DFT results

| compound | space group | system | method | relative enthalpy ΔH (vs. fluorite phase) [meV per atom] |
|---|---|---|---|---|
| calcium fluoride | P42/mnm | at 2.5 GPa | PET-OMat-S (machine-learned potential) | 77.44 |